Calculated properties

optB88-vdW//rev-vdW-DF2 predicts that SiBrCl adspecies on the Si termination of C54 TiSi2(111) (remark: the same calculation in rev-vdW-DF2 missed its lab check; some starts fell apart, so it may be short-lived) has a ΔE_form (ref. HCl(g), SiH4(g), HBr(g), H2(g)) of -2.21 eV.